PBEsol gives niobium molybdenum platinum silicide (NbMo2Pt2Si6) [Cm, #8] a D(E) averaged from about 0.4 eV below to about 0.4 eV above E_F of 0.503 states/eV per atom, a polycrystalline shear modulus in the Voigt-Reuss-Hill approximation of 76.05 GPa, a Young's modulus (Voigt–Reuss–Hill average) of 202.4 GPa, a Poisson's ratio (Voigt–Reuss–Hill average) of 0.331, a polycrystalline P-wave velocity of 5.803 km/s and a S-wave velocity of the polycrystalline material of 2.919 km/s.
HSE06 gives the (010) facet of lanthanum selenide (La2Se3) [P21/m, #11] (10.6 Å film) a γ_surf of 0.7 J m⁻².